When CaGe$_{2}$P$_{2}$ (space group R-3m) (+0.8% biaxial strain in the (0001) plane) is calculated with PET-MAD-S 1.6 (machine-learned potential), the energy relative to the unstrained cell is 1.089 meV/atom and the mean in-plane stress, positive in tension is 1.002 GPa.

We ran rev-vdW-DF2 on SnHfSe$_{4}$ (space group P-3m1) (+2% biaxial strain in the (0001) plane, other dimensions held) and found that its computed band gap is 0.32 eV.

We ran BEEF-vdW on Nb$_{5}$Te$_{4}$ (space group I4/m) (+3.38% shear strain between [001] and [100]) and found that its density of states within about 0.2 eV of the Fermi level is 0.632 states/eV per atom.

When AsS (space group Cmc21) (at 4.5 GPa) is calculated with HSE06+D3(BJ), the density of states within about 0.4 eV of the Fermi level is 0.257 states/eV per atom.

We ran PET-OMat-S (machine-learned potential) on ZnHgMg$_{2}$S$_{4}$ (space group R3m) (R3m order with 40% unlike pairs) and found that its volume is 23.3 Å³ per atom.

We ran PBEsol on PdAg$_{6}$ (space group R-3) and found that its volume is 16.3 Å³ per atom.

When Ba2Si3O8 (space group P21) (+1.5% biaxial strain in the (001) plane) is calculated with PBEsol, the mean electron mass is 0.45 electron masses.

We ran PBEsol on Ag$_{2}$Te$_{2}$Se (space group C2/m) and found that its volume is 25.2 Å³ per atom.

We ran SCAN on Ba$_{4}$Te$_{3}$S (space group Pm-3m) and found that its energy of formation is -2.08 eV per atom.

We ran PBEsol+D3(BJ)-ATM on GeSe$_{2}$ (space group I-42d) (at 4 GPa) and found that its volume is 22.1 Å³ per atom.

When NbZr$_{5}$C$_{5}$ (space group C2/m) (+0.75% uniaxial strain along [001]) is calculated with r2SCAN, the lattice constant a is 10.39 Å, the lattice constant b is 4.658 Å, the lattice constant c is 6.658 Å, the density is 6.620 g/cm³, the mean distance to the nearest neighbour is 2.280 Å and the shortest distance from C to its first shell of neighbours is 2.251 Å.

We ran PBEsol on Pt$_{3}$Nb$_{5}$ (space group P-4m2) and found that its energy of formation is -0.48 eV per atom.

When HfPtO4 (space group Cmmm) (started as P2/m) is calculated with sX-LDA (remark: doubtful: it includes the strain energy of another functional's geometry), the energy relative to the I41md structure is -18.85 meV/atom.

We ran r2SCAN on RbHSe (space group P2$_{1}$/m) and found that its lowest optical phonon at the zone centre (negative if imaginary) is 29.55 cm⁻¹.

When Al$_{2}$Cu$_{4}$Co (space group I4mm) is calculated with MACE-MPA-0 (machine-learned potential), the shear modulus (Hill average) is 22.13 GPa, the Young's modulus (Hill average) is 62.55 GPa, the elastic constant C11 is 169.4 GPa, the elastic constant C12 is 84.74 GPa, the elastic constant C13 is 111.8 GPa and the elastic constant C33 is 130.7 GPa.

When Au$_{2}$Ba$_{3}$P$_{4}$ (space group C2/m) is calculated with r2SCAN (remark: doubtful), the density of states within about 0.2 eV of the Fermi level is 0.340 states/eV per atom.